the gas-phase dissociative ionization e⁻ + BMe2(iPr) → BMe2⁺ + iPr + 2 e⁻ / r2SCAN-D4//ωB97X-D3(BJ) (remark: not checked against measurements) / thermodynamic threshold energy at 0 K: 9.78 eV
hydroxylated monoclinic HfO2(-111), with 2.3 terminal OH and 2.3 bridging OH per nm², C atom (in C5MoO5; bonded to O and Mo; C-O 1.15 Å, C-Mo 1.97 Å) of the adsorbed product of the step Mo(CO)6 → Mo(CO)5* + CO, coverage 0.76 per nm² / r2SCAN+rVV10 (remark: the product may have lower forms) / Δz above the uppermost heavy atom of the adsorbate-free surface: 3.3 Å
a-InGaZnO4 at a low density of 4.75 g/cm³, O atom (bonded to 2 In, 1 Ga and 1 Zn at 1.90 to 2.22 Å), pristine structure from quench run 5 / DFT-r2SCAN (remark: such values missed their lab check; a learned potential made the glass) / C_Q (e²qQ/h) of ¹⁷O: -1.80 MHz / asymmetry parameter of the nuclear quadrupole interaction: 0.74
orthorhombic tantalum(V) nitride, W replacing Ta (W_Ta), 8f site, 6-fold N coordination, ⟨d⟩ = 2.09 Å / r2SCAN with HSE06 band edges / no-phonon line energy for hole trapping by the defect in charge state 0: 2.12 eV / d_FC (hole capture, initial charge state 0): 0.31 eV / average vibrational quantum for hole capture by a center of charge 0: 77 meV / lower-bound estimate of the Huang–Rhys parameter S for hole trapping in charge state 0: 4.1 / classical hole capture barrier (q = 0): 2.62 eV / full width at half maximum of the emission band at 300 K for hole capture at charge 0: 0.38 eV
amorphous In-Sc oxide (In:Sc = 5:1) / TASK (remark: a learned potential made the glass; not checked against measurements) / average conduction-band electron effective mass: 0.304 m_e
gas-phase dissociation Si(CH2Ph)(OMe)3 → Si(OMe)3 + CH2Ph / B2GP-PLYP-D3(BJ)//ωB97X-D3(BJ) (remark: not checked against measurements; spin-contaminated) / ΔE_diss(0 K): 3.74 eV
hafnon (hafnium silicate), N replacing O (N_O), charge +3, spin 1, about C1 symmetry, nucleus: N with 1 O at 1.29 Å and 2 Hf at 2.52 to 2.89 Å, part of the defect and with the most spin / DFT-HSE06 (remark: this charge is never the stable one; a lower, rearranged state exists) / ¹⁴N isotropic hyperfine coupling constant: 30.3 MHz / b(¹⁴N) in A∥ = a + 2b: -21.9 MHz / ¹⁴N quadrupole coupling constant e²qQ/h: 2.44 MHz / nuclear quadrupole coupling asymmetry η: 0.47 / atomic spin population (Voronoi partitioning): 1.502 electrons / l = 0 projected spin population in the atom's PAW sphere: 0.041 electrons
amorphous 3:1:2 indium-gallium-zinc oxide, Zn atom (bonded to 3 O and 1 H; to 4 O without the defect; 1.79 Å from the defect) at an O vacancy holding one H (charge -1; as H on metal; the missing O was bonded to 1 In, 1 Ga and 2 Zn; nearest metals Zn at 1.9 Å, Ga at 1.9 Å, Zn at 2.4 Å, In at 3.2 Å and Ga at 3.4 Å) / DFT-r2SCAN (remark: not checked against measurements; a learned potential made the glass; it may ionize in a larger cell; metals trap two of the electrons, and in HSE06 such forms are almost never as stable as charge +1; without the cell's charged background, about 0.2 eV higher per unit of positive charge; with the core hole its sign may differ) / ΔE_B(Zn 1s, initial state) with respect to the pristine-film Zn average: 0.69 eV / Zn 1s binding energy shift in the initial-state approximation, relative to the same atom without the defect: 0.65 eV